Simulation summary

* Rb2YSbTe4 (P2/m): HLE17 (remark: doubtful) direction-averaged hole mass m<sub>h</sub> (harmonic mean) 0.533 m_0
* Hg<sub>2</sub>Zn<sub>3</sub>CdS<sub>5</sub>Se (Cm, monoclinic): DFT-r2SCAN direction-averaged hole mass m<sub>h</sub> (harmonic mean) 0.301 m_0
* AgBSnO<sub>4</sub> (I-4, tetragonal): DFT-r2SCAN (remark: doubtful) direction-averaged hole mass m<sub>h</sub> (harmonic mean) 2.894 m_0
* TaRbSI<sub>4</sub> (C2, monoclinic): optB88-vdW (remark: doubtful) direction-averaged hole mass m<sub>h</sub> (harmonic mean) 1.194 m_0
* MgAl2TiO6 (R3): AM05 direction-averaged hole mass m<sub>h</sub> (harmonic mean) 1.838 m_0
* Ag<sub>2</sub>Ba<sub>2</sub>O<sub>3</sub> (C2/m, monoclinic): AK13 (remark: doubtful) direction-averaged hole mass m<sub>h</sub> (harmonic mean) 2.131 m_0
* ReLi<sub>2</sub>Cl<sub>6</sub> (R-3, rhombohedral): DFT-PBEsol (remark: doubtful) direction-averaged hole mass m<sub>h</sub> (harmonic mean) 2.262 m_0
* Sn<sub>2</sub>AgBr<sub>5</sub> (C2/c, monoclinic): DFT-PBEsol (remark: doubtful) direction-averaged hole mass m<sub>h</sub> (harmonic mean) 0.864 m_0